compound & symmetry & system & method & result \\
\hline
MgTi(BO3)2 & R-3 & pair: Mg Ti & PET-MAD scaled to r2SCAN, in a cluster expansion on structures that the potential relaxed and DFT didn't & disordering temperature by a learned potential's cluster expansion, scaled to DFT 3500 K; temperature of full disorder by a learned potential's cluster expansion, scaled to DFT 3690 K; share of antisites at 1000 K by a learned potential's cluster expansion, scaled to DFT 0.0 %; ordering energy by a learned potential's cluster expansion, scaled to DFT 47 meV per atom \\
Tb$_{3}$Cu$_{4}$Sn$_{2}$Ge$_{2}$ & Immm, orthorhombic & pair: Ge Sn & PET-OMat scaled to r2SCAN, in a cluster expansion on structures that the potential relaxed and DFT didn't & disordering temperature by a learned potential's cluster expansion, scaled to DFT 1610 K; share of antisites at 1000 K by a learned potential's cluster expansion, scaled to DFT 9.4 %; ordering energy by a learned potential's cluster expansion, scaled to DFT 35 meV per atom \\
PtInGe & P4/nmm, tetragonal & pair: Ge In & PET-MAD scaled to r2SCAN, in a cluster expansion on structures that the potential relaxed and DFT didn't & disordering temperature by a learned potential's cluster expansion, scaled to DFT 560 K; temperature of full disorder by a learned potential's cluster expansion, scaled to DFT 570 K; share of antisites at 1000 K by a learned potential's cluster expansion, scaled to DFT 50 %; ordering energy by a learned potential's cluster expansion, scaled to DFT 23 meV per atom \\